Simulation summary

- double perovskite Sr₂CuOsO₆, (100) slab, film thickness 8.0 Å: r²SCAN surface energy per unit area 0.95 J m-2
- monoclinic Au₃Sn₄ (space group C2/m), (100) slab, film thickness 7.5 Å: PBEsol surface energy per unit area 0.85 J m-2
- Mg6AgAl (space group I4/mmm), (100) surface, 4.5 Å film: SG4 (remark: doubtful: it includes the strain energy of another functional's geometry) surface energy per unit area 0.87 J m-2
- tetragonal Ti₄WCo₃ (space group P4/mmm), (110) slab, film thickness 6.4 Å: PBEsol surface energy per unit area 2.38 J m-2
- tetragonal CaNiAsN (space group P4/nmm), (100) slab, film thickness 3.7 Å: PBEsol surface energy per unit area 1.07 J m-2
- TiTa2Ru4Al (space group P4/mmm), (110) surface, 4.4 Å film: HSEsol (remark: doubtful: it includes the strain energy of another functional's geometry) surface energy per unit area 2.77 J m-2
- trigonal CoNi₃Cu₂ (space group P3m1), (112̄0) slab, film thickness 4.9 Å: PET-OMat-S (machine-learned potential) surface energy per unit area 2.20 J m-2
- trigonal Mo₃RuCo₂Si₃ (space group P3m1), (112̄0) slab, film thickness 7.9 Å: r²SCAN surface energy per unit area 2.27 J m-2